DFT results

crystal & space group & case & functional & remark & result \\
\hline
orthorhombic Fe$_{3}$Co$_{3}$Pt$_{2}$ & Fmmm & (010) biaxial strain, ε$_{∥}$ = -2.25%, ε$_{⊥}$ = 0 & GGA-PBEsol & - & average nearest-neighbor distance 2.513 Å; minimum first-shell coordination distance d$_{min}$ of Fe 2.513 Å; d$_{max}$ from Fe to its first coordination shell 2.549 Å \\
rhombohedral CaInBr$_{3}$ & R3m & at the lattice parameters of CaInCl$_{3}$ & HSE & - & average nearest-neighbor distance 2.806 Å; average distance from the Br site to its 3 nearest neighbors 2.886 Å \\
trigonal SrCoGaO$_{6}$ & P312 & at the lattice parameters of SrIrGaO$_{6}$ & r²SCAN & - & average nearest-neighbor distance 1.936 Å; average distance from the Co site to its 6 nearest neighbors 1.837 Å \\
cubic YPd$_{2}$ & Fd$\bar{3}$m & - & r²SCAN & doubtful: two programs disagree under PBEsol & average nearest-neighbor distance 2.863 Å; a-axis lattice constant 7.657 Å; average distance from the Y site to its 16 nearest neighbors 3.210 Å \\